{"formula": "amorphous WO3, OH coverage 4.1 nm⁻² (native WOx model)", "case": "reaction Ru(PhEt)(Et-chd) → C16H21Ru* + H* (by C-H scission; Ru(PhEt)(Et-chd) = (1-ethyl-1,4-cyclohexadiene)(ethylbenzene)ruthenium), cell footprint 1.46 nm²", "xc": "r²SCAN+rVV10", "remark": "this method missed its lab check on barriers; a lower path may exist; an electron probably moves on adsorption; crowded by its periodic images; may be too low, as electrons probably enter the slab's coarsely sampled conduction band; one patch of a glass that a learned potential made; the adsorbed molecule is an ion; the path was followed in a higher electronic state", "activation barrier (from the adsorbed state) [eV]": 1.42}
{"formula": "am-Al2O3 with 7.2 F per nm² of surface", "case": "ligand transfer F* + AlCl(CH3)2 → Cl* + AlF(CH3)2, which hands Cl to a top Al atom (originally bonded to 2 O and 2 F), simulation cell with a 1.11 nm² cross-section parallel to the surface", "xc": "ωB97M-V//r²SCAN+rVV10", "remark": "r2SCAN+rVV10 missed its lab check on barriers; a higher saddle may lie on the way; one patch of a glass that a learned potential made; the surface is metastable, as it has a lower form", "activation barrier (from the adsorbed state) [eV]": 0.78, "transition-state energy (relative to the separated reactants) [eV]": -1.18, "reverse barrier (from the adsorbed products) [eV]": 0.06, "overall barrier (largest rise from any state to a later one, desorption included) [eV]": 1.94}
{"formula": "α-quartz SiO2(0001) with 9.7 F per nm²", "case": "etch step (*O)2SiF2 + CF4(g) → (*O)SiF3 + *OCF3 (CF4 breaking the Si-O back bond), 1.44 nm² cell", "xc": "r²SCAN+rVV10", "remark": "this method missed its lab check on barriers", "activation barrier (from the adsorbed state) [eV]": 3.77, "transition-state energy (relative to the separated reactants) [eV]": 3.55, "reverse barrier [eV]": 2.20, "overall barrier (largest rise from any state to a later one) [eV]": 3.77}
{"formula": "β-Si3N4(0001) terminated with 6.0 NH2 and 6.0 NH groups per nm²", "case": "reaction N-SiCl3* + N2H4 → N-SiCl2(NHNH2)* + HCl (co-reactant's ligand exchange; following N-H* + SiCl4 → N-SiCl3* + HCl; the grafted Si is bonded to one NH of the surface), cell cross-section 1.50 nm² parallel to the surface", "xc": "ωB97M-V//r²SCAN+rVV10", "remark": "r2SCAN+rVV10 missed its lab check on barriers", "activation barrier (from the adsorbed state) [eV]": 0.71, "transition-state energy (relative to the separated reactants) [eV]": 0.11}
{"formula": "non-crystalline HfO2 with 6.7 surface OH groups per square nanometer", "case": "reaction C2H5O* + H2O → EtOH + OH* at a full inhibitor layer of ethanol (bound by EtOH + OH* → C2H5O* + H2O; 5.9 per nm²), cell footprint 1.19 nm²", "xc": "r²SCAN+rVV10", "remark": "this method missed its lab check on layers' densities and losses; one patch of a glass that a learned potential made; the reference surface relaxed to a lower form", "activation barrier (from the adsorbed state) [eV]": 0.74, "transition-state energy (relative to the separated reactants) [eV]": -0.39, "reaction energy (from the separated reactants to the adsorbed products) [eV]": -0.52, "reaction energy (from the separated reactants to the separated products) [eV]": 0.16, "desorption energy of the gaseous product [eV]": 0.68}
{"formula": "4H-SiC(000-1) with bilayer-height steps and H termination away from the reaction site", "case": "reaction PH3(g) → PH2* + H* (dissociative adsorption; PH2 goes to the Si atom and H to the C atom) at an atom of a step's edge and a top atom bonded to it (bare Si and bare C), cell cross-section 2.62 nm² parallel to the surface", "xc": "ωB97M-V//r²SCAN+rVV10", "remark": "r2SCAN+rVV10 missed its lab check on barriers", "activation barrier (from the adsorbed state) [eV]": 0.77, "transition-state energy (relative to the separated reactants) [eV]": -0.02, "reverse barrier [eV]": 2.96}
{"formula": "wurtzite-structure (B4) CoO(0001) with 5.7 bridging OH per nm², standing in for the native oxide of cobalt", "case": "reaction O-H* + hexyne → O-(hexyne·H)* (hexyne = 3-hexyne), cell footprint 1.40 nm²", "xc": "rev-vdW-DF2//r²SCAN+rVV10", "remark": "r2SCAN+rVV10 missed its lab check on barriers; a lower path may exist; this method nearly closes the oxide's gap", "activation barrier (from the adsorbed state) [eV]": 0.29, "transition-state energy (relative to the separated reactants) [eV]": -0.25}
{"formula": "MgF2(110)", "case": "ligand transfer F* + Hacac → acac* + HF, which hands acac to a top Mg atom (originally bonded to 5 F), 1.58 nm² cell", "xc": "HSE06-D3(BJ)//r²SCAN+rVV10", "remark": "r2SCAN+rVV10 missed its lab check on barriers; a lower path may exist; no saddle was found; the product has a lower form", "activation barrier (from the adsorbed state) [eV]": 2.23}
{"formula": "InGaZnO4 (amorphous)", "case": "reaction In-O + H2O → In-OH + H-O of one molecule with one In-O bond, at one 2.27 Å bond picked as typical, with the attacked In bonded to 6 O, and the leaving O to 2 Ga, 1 Zn and 1 In at angles of 95°, 96° and 96° to the bond", "xc": "rev-vdW-DF2 on r²SCAN+rVV10 geometries", "remark": "barely checked against measurements; a learned potential made the glass; other bonds change too; probably about 0.2 eV too low, to judge by coupled cluster on molecules; the search is unsure in glasses with a metal; includes the molecule's move from another atom, where it may react more easily; the attacked bond doesn't fully break; a higher saddle may lie on the way", "activation barrier (from the molecule's lowest state beside the bond) [eV]": 0.85}
{"formula": "bare WC(0001), ending in W", "case": "etch step Cl2(g) → 2 Cl (each on 3 W) (Cl2 breaking its Cl-Cl bond), simulation cell with a 0.88 nm² cross-section parallel to the surface", "xc": "r²SCAN+rVV10", "remark": "not checked against measurements; no saddle was found", "activation barrier (from the start of the path) [eV]": 0.00}
{"formula": "a-SiCN:H with 21 at.% H (modeled as Si46N32C26H28)", "case": "reaction Si-N + H2O → Si-OH + H-N of one molecule with one Si-N bond, mean of representative bonds, n = 3", "xc": "PBE0-D3(BJ) on r²SCAN+rVV10 geometries", "remark": "barely checked against measurements; the glass is a bond-switching model; this glass's gap and easiest reactions may be those of defects; probably about 0.2 eV too low, to judge by coupled cluster on molecules; many such bonds gave no path; at some sites the attacked bond doesn't fully break; at some sites a higher saddle may lie on the way; at some sites it includes the molecule's move from another atom, where it may react more easily", "activation barrier (from the molecule's lowest state beside the bond) [eV]": 1.80}
{"formula": "bare W(110)", "case": "reaction Mo(C6H6)2 → C12H11Mo* + H* (by C-H scission) at a full inhibitor layer of (dimethylamino)trimethylsilane (bound by SiMe3(NMe2) → SiC5H14N* + ½ H2; 2.0 per nm²), 1.48 nm² cell", "xc": "optB88-vdW//r²SCAN+rVV10", "remark": "not checked against measurements; the inhibitors move aside, over an unknown barrier", "activation barrier (from the adsorbed state) [eV]": 1.92}